First-principles data

Calculations on substitutional Hf on the Mg site in β-magnesium molybdate with the study of a defect (r²SCAN, against HSE06's band edges) yield an energy of formation of the defect with the Fermi energy at the gap centre, in the growth limit that favours it of 0.13 eV. With the study of a defect (r²SCAN, against HSE06's band edges), we obtain for Li at an interstitial site in Bi1 La1 O4 (C2/c) an energy of formation of the defect with the Fermi energy at the gap centre, in the growth limit that favours it of 0.12 eV and an energy to form the interstitial from its elemental reservoir at a mid-gap Fermi level of -3.28 eV. Calculations on Pd on Y's site in YWN3 (C2/c) with the study of a defect (r²SCAN, against HSE06's band edges) yield an energy of formation of the defect with the Fermi energy at the gap centre, in the growth limit that favours it of 5.14 eV. Calculations on substitutional Ga on the Ge site in Ge3 O8 Sn1 (Immm) with the study of a defect (r²SCAN, against HSE06's band edges, with one trapped carrier's self-interaction removed) yield an energy of formation of the defect with the Fermi energy at the gap centre, in the growth limit that favours it of 0.85 eV. Calculations on substitutional As on the Se site in Al5 Cu1 Se8 (F-43m) with the study of a defect (r²SCAN, against HSE06's band edges) yield an energy of formation of the defect with the Fermi energy at the gap centre, in the growth limit that favours it of 0.75 eV. With the study of a defect (r²SCAN+rVV10, against HSE06's band edges), we obtain for Fe at an interstitial site in MgTe (magnesium telluride) (F-43m) an energy of formation of the defect with the Fermi energy at the gap centre, in the growth limit that favours it of 2.24 eV and an energy to form the interstitial from its elemental reservoir at a mid-gap Fermi level of 2.24 eV. With the study of a defect (r²SCAN+rVV10, against HSE06's band edges), we obtain for H at an interstitial site in I5 Nd3 Se2 (Pnma) an energy of formation of the defect with the Fermi energy at the gap centre, in the growth limit that favours it of 1.85 eV. Calculations on substitutional Al on the Hf site in Hf1 N3 Ta1 (Pnma) with the study of a defect (r²SCAN, against HSE06's band edges) yield an energy of formation of the defect with the Fermi energy at the gap centre, in the growth limit that favours it of 3.00 eV. Calculations on substitutional Cr on the Bi site in Bi1 Ga2 S4 (P4/nnc) with the study of a defect (r²SCAN, against HSE06's band edges) yield an energy of formation of the defect with the Fermi energy at the gap centre, in the growth limit that favours it of 1.17 eV. Calculations on substitutional As on the S site in Cd3 Hg1 S4 (P-43m) with the study of a defect (r²SCAN+rVV10, against HSE06's band edges, with one trapped carrier's self-interaction removed) yield an energy of formation of the defect with the Fermi energy at the gap centre, in the growth limit that favours it of 1.75 eV. Calculations on substitutional Ca on the Sr site in Mo1 O6 Sr3 (R-3) with the study of a defect (r²SCAN, against HSE06's band edges) yield an energy of formation of the defect with the Fermi energy at the gap centre, in the growth limit that favours it of 0.63 eV. With the study of a defect (r²SCAN, against HSE06's band edges, with one trapped carrier's self-interaction removed), we obtain for substitutional Ag on the Ga site in wurtzite gallium nitride (P6₃mc) an energy of formation of the defect with the Fermi energy at the gap centre, in the growth limit that favours it of 5.64 eV. With the study of a defect (r²SCAN+rVV10, against HSE06's band edges), we obtain for K at an interstitial site in Ga1 Hg1 Sb1 Te1 (R3m) an energy of formation of the defect with the Fermi energy at the gap centre, in the growth limit that favours it of 1.76 eV and an energy to form the interstitial from its elemental reservoir at a mid-gap Fermi level of -0.35 eV. Calculations on substitutional Ti on the Ga site in Al1 Ga1 Sb2 (R3m) with the study of a defect (r²SCAN, against HSE06's band edges) yield an energy of formation of the defect with the Fermi energy at the gap centre, in the growth limit that favours it of 1.57 eV and a defect formation energy E_f (most stable site, EF at mid-gap, growth conditions favoring the defect) of 1.57 eV. With the study of a defect (r²SCAN+rVV10, against HSE06's band edges), we obtain for Li at an interstitial site in Bi4 S5 Se1 (C2/m) an energy of formation of the defect with the Fermi energy at the gap centre, in the growth limit that favours it of -1.00 eV and an energy to form the interstitial from its elemental reservoir at a mid-gap Fermi level of -2.99 eV. With the study of a defect (r²SCAN+rVV10, against HSE06's band edges), we obtain for a Te vacancy in tetragonal thallium indium ditelluride (I4/mcm) an energy of formation of the defect with the Fermi energy at the gap centre, in the growth limit that favours it of 1.11 eV.